Computed values

Compound, Space group, Functional, Result
K2Zr(AsO4)2, P-3, DFT-HSE06, calculated minimum direct energy gap 6.24 eV; calculated energy gap including spin-orbit interaction 6.20 eV
C16H15N3O, P21, r²SCAN+rVV10, formation energy relative to the convex hull 208 meV per atom; cohesive energy (E_coh) 5.06 eV per atom; ρ 1.40 g/cm³
Ca2V2O7(O2), C2/c, DFT-r2SCAN, calcium electric field gradient (V_zz) 3.57 ×10²¹ V/m²; η_Q(Ca) 0.65; magnitude of the Ca quadrupole coupling constant 3.52 MHz; highest Ca NQR frequency 0.722 MHz; vanadium electric field gradient (V_zz) 2.96 ×10²¹ V/m²; η_Q(V) 0.12
Cs2KTlO3, C2/m, r²SCAN+rVV10 shifted to the HSE06 gap, "n(589 nm) at 39° from the a axis 1.91; RI at 589 nm (along b) 2.02; refractive index (589 nm, 51° from c) 2.02"
LaSc2Ge4, Immm, DFT-r2SCAN, number of 5d electrons per lanthanum atom in filled states 2.1; band center ε_5d − E_F of occupied La states -2.41 eV; number of 4f electrons per lanthanum atom in filled states 0.2; band center ε_4f − E_F of occupied La states -1.48 eV; number of 3d electrons per scandium atom in filled states 1.9; band center ε_3d − E_F of occupied Sc states -1.93 eV
Cs2TlRuOF5, I4mm, DFT-r2SCAN, magnetization M 0.0 μ_B/atom
Rb2LiMnCl5, Cmc21, r²SCAN+U+rVV10, number of 4p electrons per rubidium atom in filled states 6.0; mean energy of the filled rubidium 4p states measured from the valence band edge -8.83 eV; number of 3d electrons per manganese atom in filled states 5.2; mean energy of the filled manganese 3d states measured from the valence band edge -2.79 eV; number of 3p electrons per chlorine atom in filled states 5.7; mean energy of the filled chlorine 3p states measured from the valence band edge -1.76 eV
YRuZn, Pnma, DFT-r2SCAN, unscreened intraband plasma energy 3.07 eV; smallest eigenvalue of the unscreened plasma frequency tensor 2.16 eV; lowest plasmon frequency 12.47 eV; −Re(ε)/Im(ε) at a wavelength of 633 nm 0.15; solar absorptance at zero transmittance 37 %; fraction of daylight transmitted by a 10-nm-thick film 17 %
BaIn2P2, P21/m, r²SCAN+rVV10 shifted to the HSE06 gap, refractive index n (λ → ∞) 3.30; ε_inf 10.9; index of refraction n for 589 nm light 3.98; long-wavelength Δn 0.090; double refraction for 589 nm light 0.067; direct-transition absorption onset at α = 1 × 10⁴ cm⁻¹ 1.49 eV
Y3TaRu4, P4/mmm, DFT-r2SCAN, incompressibility 148 GPa
Cu6SnO8, Fm-3m, DFT-r2SCAN, splitting between the top valence band and the next same-spin band 0.05 eV
Y3TaB7, Cmcm, DFT-r2SCAN, interband part of Im ε(ω) at a photon energy of 3 eV 9.8; interband part of Im ε(ω) at a photon energy of 5 eV 8.3
RhPt3, Cmmm, DFT-r2SCAN, calculated E_gap 0.0 eV
PtCu2Ga2, C2/m, DFT-r2SCAN, magnitude of the Ga quadrupole coupling constant 22.1 MHz; highest Ga NQR frequency 12.4 MHz
K4AmNb5O15, C2/m, DFT-r2SCAN, number of 4d electrons per niobium atom in filled states 2.6; band center ε_4d − E_F of occupied Nb states -6.02 eV; number of 2p electrons per oxygen atom in filled states 4.9; band center ε_2p − E_F of occupied O states -4.89 eV
Pt2ZrIn, Pmmn, DFT-r2SCAN, Bader partial charge averaged over Pt sites -1.18 e; Bader partial charge averaged over Zr sites 1.80 e; Bader partial charge averaged over In sites 0.57 e
LiScPdGe, F-43m, DFT-r2SCAN, atomic volume 15 Å^3/atom
Bi2AuSe2, P21/m, r²SCAN+rVV10, C46 -0.4 GPa
antimony(III) selenide, P21/c, r²SCAN+rVV10, mean atoms-in-molecules (AIM) basin volume for Sb 24.8 Å^3; mean atoms-in-molecules (AIM) basin volume for Se 31.2 Å^3
Hf5Ge4, P63/mcm, DFT-r2SCAN, shortest Hf–Ge bond length 2.65 angstrom; d_NN(Hf–Hf) 2.81 angstrom
Ca5CoO6, C2/m, r²SCAN+U, "B/G 1.66; P-wave velocity V_P 7.72 km/s; transverse speed of sound 4.46 km/s; mean sound speed 4.95 km/s; Debye temperature (Θ_D) 627 K; κ_L,min 1.7 W m⁻¹ K⁻¹"
Ca6N3HI2, P-3m1, DFT-r2SCAN, mean atoms-in-molecules (AIM) basin volume for Ca 13.9 Å^3; mean atoms-in-molecules (AIM) basin volume for N 22.4 Å^3; mean atoms-in-molecules (AIM) basin volume for H 16.9 Å^3; mean atoms-in-molecules (AIM) basin volume for I 39.2 Å^3
C14H14N2S3, P-1, r²SCAN+rVV10, number of 3p electrons per sulfur atom in filled states 4.0; mean energy of the filled sulfur 3p states measured from the valence band edge -2.79 eV
Ba2CaPt7Al2, R-3m, DFT-r2SCAN, hyperbolic bandwidth 0.00 eV; ⟨ε_2^inter⟩ (800–2500 nm) 42